Computed values

Sr2YScSe4 (P2/m, no. 10) by r2SCAN+rVV10 => principal component of the electric field gradient at the yttrium site 0.50 ×10²¹ V/m², Y-site field-gradient asymmetry parameter 0.77, principal component of the electric field gradient at the scandium site -0.17 ×10²¹ V/m², Sc-site field-gradient asymmetry parameter 0.63, size of the Sc NMR quadrupolar coupling CQ 0.928 MHz, frequency of the uppermost Sc NQR line 0.191 MHz
Y4SbTeSe2 (P2/m, no. 10) by r2SCAN+rVV10 => calculated band gap with SOC 0.00 eV
HfTi5In4 (P4/mmm, no. 123) by r2SCAN => plasma energy ħω_p 2.86 eV, r.m.s. Fermi speed 3.74 ×10⁵ m/s, interconnect figure of merit ρλ 24.5 ×10⁻¹⁶ Ω m², min. plasma freq. 0.96 eV, highest plasma frequency ωp in any direction 3.44 eV, ρλ product along the best axis 17.2 ×10⁻¹⁶ Ω m²
Pb2Pm2O7 (Fd-3m) by r2SCAN shifted to the HSE06 gap => coefficient of direct absorption for 589 nm light 0.00 per μm, photovoltaic efficiency limit of a 0.5 μm film from direct optical transitions 4.1 %
Ti4Co3Cu (Pmmm, no. 47) by r2SCAN => Ti 3d PDOS per atom integrated over occupied states 3.0, EF-referenced center of mass of the occupied Ti 3d partial DOS -2.20 eV, Co 3d PDOS per atom integrated over occupied states 7.8, EF-referenced center of mass of the occupied Co 3d partial DOS -2.67 eV, Cu 3d PDOS per atom integrated over occupied states 9.6, EF-referenced center of mass of the occupied Cu 3d partial DOS -3.66 eV
Na2DyMoO4(PO4) (Ibca) by r2SCAN (remark: 4f levels left out) => E_hull 22 meV per atom, volumetric mass density 4.13 g/cm³
SrPdAu4 (P-6m2) by r2SCAN => volume per atom 20.7 Å^3/atom
Bi3InS6 (R3m) by r2SCAN+rVV10 => volume per atom 25.2 Å^3/atom